MACE-MPA-0 (machine-learned potential) gives V2W3C2N3 (P-6m2) a GH of 140.5 GPa, an aggregate Young's modulus Y (VRH) of 376.6 GPa, an elastic constant C11 of 593.3 GPa, an elastic constant C12 of 291.6 GPa, an elastic constant C13 of 260.9 GPa and an elastic constant C33 of 735.7 GPa.
LDA predicts that RbAu3Si (R3m) has a GH of 17.70 GPa, an aggregate Young's modulus Y (VRH) of 49.34 GPa, an elastic constant C11 of 131.2 GPa, an elastic constant C12 of 88.83 GPa, an elastic constant C13 of 56.11 GPa and an elastic constant C33 of 78.35 GPa.
MACE-MPA-0 (machine-learned potential) predicts that ordered TiTa0.5Nb0.5C2 (Pmm2) has a GH of 206.6 GPa, an aggregate Young's modulus Y (VRH) of 506.2 GPa, a Poisson's ratio (Hill) of 0.225, a vL (polycrystal) of 8.486 km/s, an isotropic aggregate VS of 5.054 km/s and a θD^el of 755.5 K.
r2SCAN predicts that ordered Sc0.5Al0.5N (Pmmm) has a GH of 174.8 GPa, an aggregate Young's modulus Y (VRH) of 420.9 GPa, a Poisson's ratio (Hill) of 0.204, a vL (polycrystal) of 10.59 km/s and an isotropic aggregate VS of 6.460 km/s.
SevenNet-l3i5 (machine-learned potential) gives ordered AgBTe1.5Se0.5 (C2) a GH of 15.07 GPa, an aggregate Young's modulus Y (VRH) of 40.15 GPa, a maximum zone-centre vibrational frequency of the computational cell of 496.7 cm-1, a Poisson's ratio (Hill) of 0.333, a vL (polycrystal) of 3.117 km/s and an isotropic aggregate VS of 1.561 km/s.
MACE-MPA-0 (machine-learned potential) predicts that ordered AlP0.25As0.25Sb0.5 (Cm) has a GH of 28.86 GPa, an aggregate Young's modulus Y (VRH) of 75.32 GPa, a maximum zone-centre vibrational frequency of the computational cell of 394.4 cm-1, a Poisson's ratio (Hill) of 0.305, a theoretical Vickers hardness (Hv, empirical model) of 4.357 GPa and a vL (polycrystal) of 5.257 km/s.
PBEsol gives Cs2Au2HfSe3S (P1) a GH of 16.24 GPa, an aggregate Young's modulus Y (VRH) of 41.05 GPa, a Poisson's ratio (Hill) of 0.264, a vL (polycrystal) of 2.683 km/s and an isotropic aggregate VS of 1.520 km/s.
MACE-MPA-0 (machine-learned potential) predicts that ordered Cd0.25Zn0.75Te0.25S0.25Se0.5 (Amm2) has a GH of 18.40 GPa, an aggregate Young's modulus Y (VRH) of 48.63 GPa, a maximum zone-centre vibrational frequency of the computational cell of 237.4 cm-1, an enthalpy of mixing ΔH_mix from the Amm2 end members CdZn3S2Se2 and CdZn3Te2Se2 of 58.03 meV atom⁻¹, a Poisson's ratio (Hill) of 0.322 and a vL (polycrystal) of 3.733 km/s.
PBEsol predicts that BeCdHg3S5 (R3m) has a GH of 15.68 GPa, an aggregate Young's modulus Y (VRH) of 43.42 GPa, an elastic constant C11 of 76.46 GPa, an elastic constant C12 of 50.17 GPa, an elastic constant C13 of 50.58 GPa and an elastic constant C33 of 123.3 GPa.
PBEsol predicts that InGa5BAs7 (R3m) has a GH of 40.56 GPa, an aggregate Young's modulus Y (VRH) of 102.2 GPa, an elastic constant C11 of 124.7 GPa, an elastic constant C12 of 45.12 GPa, an elastic constant C13 of 35.80 GPa and an elastic constant C33 of 155.1 GPa.
PBEsol gives Sr2GeN2F2 (P-3m1) a GH of 12.65 GPa, an aggregate Young's modulus Y (VRH) of 35.52 GPa, an elastic constant C11 of 86.81 GPa, an elastic constant C12 of 37.74 GPa and an elastic constant C13 of 47.28 GPa.
PET-MAD-S 1.6 (machine-learned potential) predicts that ordered InSb0.5P0.5 (Cm) has a GH of 24.37 GPa, an aggregate Young's modulus Y (VRH) of 63.26 GPa, a maximum zone-centre vibrational frequency of the computational cell of 299.1 cm-1, an enthalpy of mixing ΔH_mix from the P63mc end members InSb and InP of 55.05 meV atom⁻¹, a Poisson's ratio (Hill) of 0.298 and a theoretical Vickers hardness (Hv, empirical model) of 3.680 GPa.
PET-MAD-S 1.6 (machine-learned potential) gives Sr4BaS5 (I4/mmm) a GH of 33.27 GPa, an aggregate Young's modulus Y (VRH) of 82.08 GPa, an elastic constant C11 of 93.40 GPa, an elastic constant C12 of 40.89 GPa, an elastic constant C13 of 19.66 GPa and an elastic constant C33 of 114.9 GPa.
PET-MAD-S 1.6 (machine-learned potential) predicts that K2AuBr3Cl (Amm2) has a GH of 7.99 GPa, an aggregate Young's modulus Y (VRH) of 20.09 GPa, a maximum zone-centre vibrational frequency of the computational cell of 232.4 cm-1, a Poisson's ratio (Hill) of 0.258, a vL (polycrystal) of 2.480 km/s and an isotropic aggregate VS of 1.417 km/s.
MACE-MPA-0 (machine-learned potential) gives Na2CrSnI6 (R3) a GH of 7.84 GPa, an aggregate Young's modulus Y (VRH) of 20.54 GPa, an elastic constant C11 of 27.66 GPa, an elastic constant C12 of 12.18 GPa, an elastic constant C13 of 13.54 GPa and an elastic constant C33 of 28.58 GPa.
PET-OMat-S (machine-learned potential) gives ordered In0.5Ga0.125Al0.375P (P-4m2) a GH of 37.55 GPa, an aggregate Young's modulus Y (VRH) of 95.59 GPa, an elastic constant C11 of 128.5 GPa, an elastic constant C12 of 30.09 GPa, an elastic constant C13 of 52.93 GPa and an elastic constant C33 of 102.4 GPa.